With anisotropic Eliashberg theory in PBEsol, we obtain for hexagonal Pa-Pt compound PaPt₃ (space group P6₃/mmc, #194) a superconducting temperature by anisotropic Eliashberg theory of 0.0 K.
With anisotropic Eliashberg theory in PBEsol, we obtain for cubic Co-Al compound CoAl₂ (space group Fm3̄m, #225) a superconducting temperature by anisotropic Eliashberg theory of 0.2 K.
Calculations on tetragonal Zr-Cu-Ga compound Zr₂Cu₂Ga (space group P4/mbm, #127) with anisotropic Eliashberg theory in PBEsol yield a superconducting temperature by anisotropic Eliashberg theory of 0.4 K.
With anisotropic Eliashberg theory in PBEsol, we obtain for Li2RhH3 (space group Immm) a superconducting temperature by anisotropic Eliashberg theory of 0.2 K.
With anisotropic Eliashberg theory in PBEsol, we obtain for orthorhombic thorium tin hydride ThSnH (space group Cmcm, #63) a superconducting temperature by anisotropic Eliashberg theory of 2.6 K.
Calculations on cubic Ti-Ta-Ru compound TiTaRu₂ (space group Fm3̄m, #225) with anisotropic Eliashberg theory in PBEsol yield a superconducting temperature by anisotropic Eliashberg theory of 8.7 K.
Calculations on hexagonal Ti₃C₂O (space group P6₃/mmc, #194) with anisotropic Eliashberg theory in PBEsol yield a superconducting temperature by anisotropic Eliashberg theory of 0.0 K.